First-principles data

| Crystal | Symmetry | Case | Method | Remark | Result |
|---|---|---|---|---|---|
| Cs$_2$NaFeClF$_5$ | #107 | - | DD-r2SCANH | - | calculated VBM–CBM gap 6.89 eV |
| Sc$_6$Bi$_2$SbSe$_3$ | #12 | - | HSE03 | - | D(E) averaged from about 0.4 eV below to about 0.4 eV above E$_F$ 0.425 states/eV per atom |
| Ni$_3$Cu$_2$Ga | #65 | - | r2SCAN | - | volume per atom 11.2 A^3/atom |
| Ga$_6$C$_3$N$_2$ | #166 | - | MACE-MPA-0 (machine-learned potential) | without LO-TO splitting | highest phonon wavenumber at q = 0 (without LO–TO splitting) 560 cm⁻¹ |
| SrIn$_2$CdCl$_6$ | #146 | - | PET-OMAD-S (machine-learned potential) | - | volume per atom 29.7 A^3/atom |
| BaAg$_2$GeSe$_3$S | #8 | -0.75% biaxial strain in the (010) plane | PBEsol | - | D(E) averaged from about 0.2 eV below to about 0.2 eV above E$_F$ 0.011 states/eV per atom; E$_{strained}$ − E$_{unstrained}$ 0.700 meV per atom; average in-plane stress (tensile positive) -0.552 GPa |
| sodium hexafluoroplatinate | #164 | - | PBEsol | doubtful | conduction-band effective mass 1.73 m_e |
| SrMgSn$_2$O$_6$ | #146 | on the lattice of MgCdSn2O6 | vdW-DF-cx | doubtful | harmonic average of the effective mass of holes over crystal directions 2.776 m_e |